Calculated properties

α-cristobalite SiO$_2$(101) slab bearing 4.9 single silanols (≡Si-OH) per square nanometer of surface, band of the antisymmetric Si-O stretch of O bonded to two Si (one mode per cell) at the reacting site after the step O-SiH3* + H2O → O-SiH2(OH)* + H2 (earlier: SiH3(NiPr2) binds at O-H and loses NiPr2 as HNiPr2), 1.6 nm² cell / rev-vdW-DF2 (remark: not checked against measurements; the product may have lower forms) / infrared intensity (per cell, field normal to the surface) 270 km/mol
BBr$_3$(ads) on Mo(110) / optB88-vdW//rev-vdW-DF2 (remark: the same calculation in rev-vdW-DF2 missed its lab check on binding energies; some starts fell apart, so it may be short-lived) / harmonic free energy of adsorption at 10 Pa (200 °C) 0.38 eV / harmonic free energy of adsorption at 10 Pa (300 °C) 0.63 eV / harmonic free energy of adsorption at 10 Pa (400 °C) 0.88 eV
the gas-phase dissociative electron attachment e⁻ + HfCp(OH)3 → Hf(OH)3 + Cp⁻ / PBE0-D3(BJ)//ωB97X-D3(BJ) (remark: not checked against measurements) / thermochemical threshold energy at 0 K 2.29 eV
amorphous InGaZnO4 of low density (5.53 g/cm³), O atom (bonded to 2 In and 1 Ga; 3.35 Å from the defect) at an O vacancy holding one H (charge +1; as H on metal; the missing O was bonded to 1 In and 2 Ga; nearest metals Ga at 1.7 Å, In at 2.2 Å, Ga at 2.5 Å, Zn at 3.0 Å and Ga at 3.5 Å) / HSE06 on r²SCAN geometries (remark: such values missed their lab check; a learned potential made the glass) / quadrupole coupling C_Q of ¹⁷O 4.74 MHz
wurtzite BeO [P63mc], Si on O's site / DD-RSH-CAM (remark: this charge state isn't settled) / distance from the Si atom to its nearest neighbour, Be (charge 0) 1.98 Å / displacement of the Si atom from the lattice site (charge 0) 0.09 Å / distance from the Si atom to its nearest neighbour, Be (charge -1) 1.97 Å / displacement of the Si atom from the lattice site (charge -1) 0.08 Å / distance from the Si atom to its nearest neighbour, Be (charge -2) 1.95 Å / displacement of the Si atom from the lattice site (charge -2) 0.08 Å
c-silicon, bismuth-nitrogen pair (Bi$_{Si}$–N$_{i}$), charge +2, atom: N with 3 Si at 1.71 to 1.78 Å, part of the defect / HSE06 ΔSCF on r²SCAN geometries (remark: such values missed their lab check; one k-point can split like atoms by about 0.3 eV) / core-level N 1s binding-energy shift (relative to N on Si's site at charge -1) 0.98 eV
the aqueous conversion of [SnF(H2O)5]³⁺ (octahedral, singlet) to [SnF(H2O)6]³⁺ (capped trigonal prismatic, singlet), balanced by liquid water / ωB97M-V/SMD//B3LYP-D4 with 12 explicit outer waters and a learned potential's vibrations (remark: not checked against measurements; unsure by about 10 kJ/mol) / standard Gibbs energy change at 25 °C 32.0 kJ/mol
Ag1 Li2 Sn1 [Fm$\bar{3}$m, #225], r2SCAN structure / DFT-PBEsol (remark: the lattice has imaginary phonons at 295 K in one or more functionals) / ballistic conductance per area (across the (001) plane) 0.703 ×10¹⁵ S/m² / ballistic conductance per area (across the (110) plane) 0.739 ×10¹⁵ S/m² / ballistic conductance per area (across the (111) plane) 0.751 ×10¹⁵ S/m²
freestanding HfO$_2$ membrane with (001) faces and 6 cation layers, derived from the antipolar orthorhombic Pbca polymorph, indexed on a 10.0 × 5.2 × 5.0 Å cell, with 2 H2O taken up on each face per 52 Å² cell / r²SCAN+rVV10 (remark: not checked against measurements) / energy relative to the bulk monoclinic (P21/c) phase and free H2O at 0 K 296.1 meV per cation / energy of the crystal that it was cut from relative to the bulk monoclinic (P21/c) phase 24.0 meV per cation
3C-silicon carbide, zirconium on the carbon site (Zr$_{C}$), charge +2, Zr relaxed off the site, like an interstitial beside a vacancy, no free-carrier scattering, 1e20 defects/cm³ / PBEsol (partly with r²SCAN force constants) + T-matrix and Boltzmann transport (remark: the same calculation in r2SCAN missed its lab check on dopants that give free carriers; the defect's scattering is probably a little low; may not be converged in the phonon mesh; from a small supercell, whose images affect the defect strongly) / lattice thermal conductivity at 300 K (free paths limited by boundaries to 20 nm) 23.0 W/(m K) / lattice thermal conductivity at 300 K (free paths limited by boundaries to 100 nm) 40.6 W/(m K) / lattice thermal conductivity at 300 K (free paths limited by boundaries to 1000 nm) 60.9 W/(m K)
(100)-(2×1) Si$_{0.5}$Ge$_{0.5}$ with one H on each dimer atom, etch step (*Ge)2GeF2 + HF(g) → (*Ge)GeF3 + *GeH (HF breaking the Ge-Ge back bond; once the site has reacted with 1 HF), 1.22 nm² cell / transition-state theory on rev-vdW-DF2//r²SCAN+rVV10 (remark: r2SCAN+rVV10 missed its lab check on barriers; one random arrangement of the alloy) / log10 of the rate of crossing the barrier in s⁻¹ (from the gas at 1 Torr, per free site, 25 °C) -18.5 / log10 of the rate of crossing the barrier in s⁻¹ (from the gas at 1 Torr, per free site, 250 °C) -9.2 / log10 of the rate of crossing the barrier in s⁻¹ (from the gas at 1 Torr, per free site, 600 °C) -4.2 / log10 of the rate constant of crossing the barrier in s⁻¹ (from the adsorbed state, 25 °C) -15.0 / log10 of the rate constant of crossing the barrier in s⁻¹ (from the adsorbed state, 250 °C) -3.2 / log10 of the rate constant of crossing the barrier in s⁻¹ (from the adsorbed state, 600 °C) 3.2
single Au atom on freestanding GaSe monolayer with one Se vacancy in the top Se layer / HSE06+rVV10 on r²SCAN+rVV10 geometries (remark: not checked against measurements; the highest hop lies on one face, not in the crossing) / barrier to pass through the sheet from where it lands (from above) 2.76 eV / barrier to pass through the sheet from where it lands (from below) 0.19 eV
the product complex of the gas-phase silylation Cu(P(CH3)3)(acac) + SiH4 → Cu(P(CH3)3)(SiH3) + Hacac, singlet; Hacac: acetylacetone (enol), acac: acetylacetonate / ωB97X-D3(BJ) / entropy at 298 K and 1 bar relative to the separated reactants -142.2 J/(mol K) / O-H distance (additional bond between the two reactants) 1.60 Å / O-H Mayer bond order (additional bond between the two reactants) 0.16 / total Hirshfeld charge on the first reactant's atoms 0.28 e
CH$_3$C(CH)OH* dissociation to CH$_2$C(CH)OH* + H* at the (10$\bar{1}$5) surface of ruthenium / harmonic transition-state theory on r²SCAN+rVV10//rev-vdW-DF2 (remark: the same calculation in rev-vdW-DF2 missed its lab check on barriers) / log10 of the forward rate constant in s⁻¹ (200 °C) 9.8 / log10 of the forward rate constant in s⁻¹ (300 °C) 10.3 / log10 of the forward rate constant in s⁻¹ (400 °C) 10.6 / log10 of the backward rate constant in s⁻¹ (300 °C, per site at unit coverages) 5.7
TaN [P-62m], interstitial O, most stable site, O next to 4 Ta and 6 N, O taken from H2O with release of H2 / r²SCAN+rVV10 on rescaled r²SCAN geometries (remark: not checked against measurements) / solution energy (without zero-point energy) -0.01 eV / solution energy (with zero-point energy from r2SCAN) -0.19 eV
amorphous HfF4, reaction Hf* + 4 F* + CH3OH(g) → Hf vacancy + HfF3(OCH3)(g) + HF(g) at a top Hf atom (originally bonded to 6 F), 1.39 nm² cell / RPBE//r²SCAN+rVV10 (remark: r2SCAN+rVV10 missed its lab check on which materials etch; one site of one small amorphous model) / overall reaction energy per atom removed 1.13 eV
layer of atomic H on the Rh(111) surface, 10.6 H atoms/nm² / rev-vdW-DF2 (remark: this method missed its lab check on pure metals) / mean adsorption energy per H atom (H taken from gaseous ½ H2, negative if exothermic) -0.50 eV
amorphous Ta$_2$O$_5$ with 4.7 OH/nm², tricarbonyl(trimethylenemethane)ruthenium adsorbed on a full inhibitor layer of butanethiol (bound by BuSH + OH* → C4H9S* + H2O; 3.1 per nm²), 1.27 nm² cell, gas at 10 Pa / transition-state theory on r²SCAN+rVV10 (remark: not checked against measurements; one patch of a glass that a learned potential made; the slab has a lower form; with estimated vibrations) / log10 of the equilibrium fractional coverage by the intact molecule, ignoring reactions (250 °C) -7.8
amorphous In-Ga-Zn oxide (In:Ga:Zn = 1:1:2), O atom (neighbours Zn at 1.94 Å (which has 4 O), Ga at 1.98 Å (4 O), In at 2.24 Å (5 O), In at 2.32 Å (6 O); 2.32 Å from the defect) at an O vacancy (charge +2; the missing O was bonded to 2 Ga and 1 Zn; nearest metals Ga at 2.1 Å, Zn at 2.4 Å, Zn at 3.1 Å, Ga at 3.2 Å and Zn at 3.5 Å), 1 eV broadening, energy scale calibrated to ZnO's measured peak / LAK with a full core hole on r²SCAN geometries (remark: not checked against measurements; a learned potential made the glass) / peak cross-section of the O K-edge absorption (1st of 2 peaks) 1.45 Mb / peak cross-section of the O K-edge absorption (2nd of 2 peaks) 0.62 Mb
antiparallel bilayer of H-WTe2 on H-MoTe2 in AbA AcA stacking, sites lettered from the bottom, anions in capitals, strained to a common lattice / HSE06-D3(BJ) on r²SCAN+rVV10 geometries (remark: not checked against measurements; sensitive to the layer spacing, which this method didn't relax) / energy relative to AbA BaB stacking 195.34 meV per unit cell
clean copper (111) surface, tricarbonyl(2,3-dimethylbutadiene)ruthenium adsorbed on a full inhibitor layer of ethanol (bound by EtOH → C2H5O* + ½ H2; 4.7 per nm²), less one molecule per cell,, 1.48 nm² cell, gas at 10 Pa / transition-state theory on r²SCAN+rVV10 (remark: not checked against measurements; with estimated vibrations) / log10 of the equilibrium fractional coverage by the intact molecule, ignoring reactions (250 °C) -8.4
oxygen vacancy with incorporated hydrogen near the interface between amorphous HfO$_2$ and the amorphous In$_3$GaZn$_2$O$_8$ beneath it, 0.5 Å into the amorphous In3GaZn2O8 from interface 1 / DFT-r2SCAN (remark: one site in one model; the passivant doesn't stay bonded at the defect; not checked against measurements) / binding energy (positive if bound) relative to a free H atom (charge +1 before and after) 3.79 eV / binding energy (positive if bound) relative to a free H atom (Fermi level at the CBM of amorphous In3GaZn2O8) 2.91 eV
MoOCl* on the Si-terminated hexagonal MoSi$_2$(10$\bar{1}$1) surface / detailed balance with unit sticking on optB88-vdW//rev-vdW-DF2 (remark: the same calculation in rev-vdW-DF2 missed its lab check on binding energies) / log10 of the desorption rate constant in s⁻¹ (200 °C) -37.6 / log10 of the desorption rate constant in s⁻¹ (300 °C) -27.7 / log10 of the desorption rate constant in s⁻¹ (400 °C) -20.8
initially bare NiSi(010), in the setting Pnma, whose b is the shortest axis, after adsorbing 3.5 H per nm², reaction H(g) → H(surface), 1.13 nm² cell / r²SCAN+rVV10 (remark: not checked against measurements; the starting surface has a lower form) / mean reaction energy (from zero up to this coverage) -2.97 eV
cleavage of the Si–N bond of the silicon nitride cluster model Si(NH$_2$)$_3$-NHSiH$_3$ by HF in aqueous solution, 3 further explicit waters, etchant at 1 mol/L, associative path / LC-ωPBE-D3(BJ)/SMD//B3LYP-D4 (remark: this method missed its lab check) / Gibbs energy of the product complex relative to the separated reactants (25 °C) -76.1 kJ/mol
bare, unpassivated (110) NiAl, surface Al atom (bonded to 6 Ni and 2 Al, and to N of the adsorbate; 0.2 Å above the adsorbate-free surface's top heavy atom) beside intact adsorbed HNEtMe, coverage 1.08 per nm² / r²SCAN+rVV10 / shortest bond length Al-Ni 2.50 Å / longest bond length Al-Ni 2.73 Å / shortest bond length Al-Al 2.87 Å / longest bond length Al-Al 2.90 Å / bond length Al-N (to the adsorbate) 2.11 Å
loss of NH$_3$ from gas-phase Ru(CO)$_3$(NH$_3$)⁺ to form Ru(CO)$_3$⁺ / ωB97M-V//ωB97X-D3(BJ) (remark: not checked against measurements; far from the other functionals) / dissociation energy at 0 K 2.08 eV
cubic aluminum phosphide, silicon at an interstitial site (Si$_{i}$), with the pure elements as reservoirs / DFT-HSE06 (remark: a lower state may be missing; not checked against measurements) / formation energy with Fermi level in mid gap 3.91 eV / most stable charge with Fermi level in mid gap 2 e / formation energy with Fermi level at valence band top (charge +2) 1.63 eV / formation energy with Fermi level at valence band top (charge +1) 3.03 eV / formation energy with Fermi level at valence band top (charge 0) 4.57 eV
bilayer of α-In2Se3-type Ga2Se3 (fourfold side down) on α-In2Se3-type Ga2Se3 (fourfold side up) sliding from AcBbA BcCaB to AcBbA CaAbC stacking, sites lettered from the bottom, anions in capitals / rev-vdW-DF2 (remark: the same calculation in r2SCAN+rVV10 missed its lab check; sensitive to the choice of valence shells) / width of a shear domain wall (Frenkel-Kontorova model) 3.76 nm
the reaction H2* → 2 H* on Ir(111) precovered with 2.5 (MeCp) per nm², 1.61 nm² cell / optB88-vdW//rev-vdW-DF2 (remark: the same calculation in rev-vdW-DF2 missed its lab check on clean surfaces' barriers; the saddle is mainly another motion than the bond's breaking; the clean surface's cell may differ in width; the clean surface's value is doubtful) / energy of the transition state less that on the clean surface, both relative to the gas 0.31 eV